We ran r2SCAN + Landauer transport on the Σ9 (110) twist grain boundary in fcc Cu (remark: this method missed its lab check) and found that its specific resistance is 0.239 fΩ m², its mean electron reflection probability is 21.9 % and its Landauer conductance per area is 0.9161 ×10¹⁵ S/m².

We ran PBEsol + Landauer transport on the (102) twin boundary in C54 TiSi2 (with a the shortest axis and c the longest) (remark: the same calculation in r2SCAN missed its lab check on pure metals' clean boundaries) and found that its specific resistance is 1.69 fΩ m², its mean electron reflection probability is 50.8 % and its Landauer conductance per area is 0.2996 ×10¹⁵ S/m².

We ran PBEsol with spin–orbit coupling + Landauer transport on the bcc W(110) / Os2Al3-type Ru2Al3(110) junction (listed from the bottom up, matched at 13:3 surface cells, strained by up to 2%, each crystal's close-packed rows turned from the last one's by 1°) (remark: the same calculation in r2SCAN missed its lab check on sharp joins of pure metals; an idealized interface) and found that its specific resistance is 2.92 fΩ m², its mean electron reflection probability (incident from the lower W) is 70.9 %, its mean electron reflection probability (incident from the upper Ru2Al3) is 57.0 % and its Landauer conductance per area is 0.2188 ×10¹⁵ S/m².

We ran PBEsol + Landauer transport on the Σ3 (110) twist grain boundary in fcc Rh (remark: the same calculation in r2SCAN missed its lab check) and found that its specific resistance is 0.453 fΩ m², its mean electron reflection probability is 51.1 % and its Landauer conductance per area is 1.128 ×10¹⁵ S/m².

We ran r2SCAN + Landauer transport on Co substituting for Si at the asymmetric 61.9° grain boundary (1 -5 5)/(-7 -1 1) (Σ17) in fluorite CoSi2 (lowest arrangement found, 7.93 antisite atoms per nm²) (remark: this method missed its lab check on pure metals' clean boundaries; a lower structure may exist; without spin, though a magnetic state lies lower; may not be converged) and found that its specific resistance is 3.40 fΩ m², its mean electron reflection probability (incident from the (1 -5 5) grain) is 73.2 %, its mean electron reflection probability (incident from the (-7 -1 1) grain) is 72.9 % and its Landauer conductance per area is 0.2146 ×10¹⁵ S/m².

When the Σ29 (520)[001] symmetric tilt grain boundary in fluorite NiSi2 is calculated with r2SCAN + Landauer transport (remark: this method missed its lab check on pure metals' clean boundaries; a lower structure may exist; may not be converged), the specific resistance is 4.13 fΩ m², the mean electron reflection probability is 68.6 % and the Landauer conductance per area is 0.1660 ×10¹⁵ S/m².

When the Σ31 (7-32)[11-2] symmetric tilt grain boundary in fcc Al is calculated with LAK + Landauer transport (remark: the same calculation in r2SCAN missed its lab check), the specific resistance is 0.312 fΩ m², the mean electron reflection probability is 30.5 % and the Landauer conductance per area is 0.9754 ×10¹⁵ S/m².

When the asymmetric 70.5° tilt grain boundary about [110], (0 0 1)/(-2 2 1) in bcc Mo is calculated with r2SCAN + Landauer transport (remark: this method missed its lab check; a form of nearly equal energy has another resistance), the specific resistance is 0.876 fΩ m², the mean electron reflection probability (incident from the (0 0 1) grain) is 52.7 %, the mean electron reflection probability (incident from the (-2 2 1) grain) is 50.5 % and the Landauer conductance per area is 0.5892 ×10¹⁵ S/m².

We ran r2SCAN + Landauer transport on the asymmetric 25° intergranular boundary (-2 2 0 5)/(-1 1 0 1) in Ru (hcp) (remark: this method missed its lab check) and found that its specific resistance is 0.639 fΩ m², its mean electron reflection probability (incident from the (-2 2 0 5) grain) is 53.4 %, its mean electron reflection probability (incident from the (-1 1 0 1) grain) is 50.2 % and its Landauer conductance per area is 0.8112 ×10¹⁵ S/m².

We ran r2SCAN + Landauer transport on the fcc Ir(111)/TaC(001)/fcc Ir(111) junction with 4 atomic layers of rock-salt TaC (listed from the bottom up, matched at 15:10:15 surface cells, strained by up to 2.4%, each crystal's close-packed rows turned from the last one's by 4° then 4°, the two leads aligned) (remark: this method missed its lab check on sharp joins of pure metals; an idealized interface) and found that its specific resistance is 3.17 fΩ m², its mean electron reflection probability is 85.6 % and its Landauer conductance per area is 0.2699 ×10¹⁵ S/m².

When an hcp Ru(0001) electrode, then 3 atomic planes of rock-salt TiN in (111) orientation terminated by N, then another hcp Ru(0001) electrode (listed from the bottom up, matched at 9:7:9 surface cells, strained by up to 1.6%, each crystal's close-packed rows turned from the last one's by 19° then 19°) is calculated with PBEsol + Landauer transport (remark: the same calculation in r2SCAN missed its lab check on sharp joins of pure metals; an idealized interface), the specific resistance is 2.60 fΩ m², the mean electron reflection probability is 81.6 % and the Landauer conductance per area is 0.3134 ×10¹⁵ S/m².

When the all-bcc W(110)/Mo(110)/W(110) junction with 7 atomic layers of Mo (listed from the bottom up, strained by up to 0.4%, close-packed rows parallel) is calculated with PBEsol with spin–orbit coupling + Landauer transport (remark: the same calculation in r2SCAN missed its lab check on sharp joins of pure metals; an idealized interface; may not be converged), the specific resistance is 0.196 fΩ m², the mean electron reflection probability is 12.9 % and the Landauer conductance per area is 0.6572 ×10¹⁵ S/m².